With ωB97M-V//r2SCAN+rVV10, we obtain for benzene adsorbed on hydroxylated anatase TiO2(001), with 4.7 terminal OH per nm² (adsorbed as the whole molecule, 0.78 per square nanometre) (remark: not checked against measurements; the real surface's reconstruction is left out) an E_slab+ads − E_slab − E_ads,free of -0.59 eV.

With PBE0-D3(BJ)//ωB97X-D3(BJ), we obtain for the gas-phase dissociative electron attachment e⁻ + GaMe3(C2H4) → GaMe2(C2H4)⁻ + CH3 (remark: not checked against measurements) a 0 K thermochemical threshold energy of 1.59 eV.

With r²SCAN, we obtain for the 12 O atoms (those within 4 Å of the defect) at interstitial H (charge -1; as H on metal; nearest metals Ga at 1.7 Å, Zn at 1.8 Å, Zn at 2.6 Å, In at 3.0 Å and Ga at 3.1 Å) in non-crystalline InGaZnO4 formed by cooling at 270 kelvin per picosecond (remark: not checked against measurements; a learned potential made the glass; usually not the lowest form at this charge; without the cell's charged background, about 0.2 eV higher per unit of positive charge) an average defect-induced change in the initial-state O 1s binding energy of the same atoms of -0.16 eV.

Calculations on the surface reaction CH2C(C)CH2(ads) + O(ads) → CH2C(C)CH(ads) + OH(ads) on Ru(10-11) with r2SCAN+rVV10//rev-vdW-DF2 (remark: not checked against measurements) yield a ΔE of reaction with adsorbates at infinite separation of 0.39 eV.